DFT results

1. kesterite Ag2S4SnZn: r²SCAN+rVV10 atomic volume 22.6 Å³ per atom
2. N2OTi2 in P1, No. 1: r²SCAN atomic volume 10.5 Å³ per atom
3. CoCuGa2 in P4/mmm, No. 123: r²SCAN atomic volume 12.4 Å³ per atom
4. As6HHf4Si2 in Cmm2, No. 35, no spin: r²SCAN atomic volume 17.0 Å³ per atom
5. GeH2O6Te in P1, No. 1: r²SCAN+rVV10 atomic volume 10.2 Å³ per atom
6. Yb3Cd2As2Se2 in R-3m: r²SCAN atomic volume 24.3 Å³ per atom
7. thortveitite-type Ge2O7Sc2 in C2/m, No. 12: r²SCAN atomic volume 12.5 Å³ per atom
8. K3Zn2As2 in R-3m: rev-vdW-DF2 atomic volume 31.8 Å³ per atom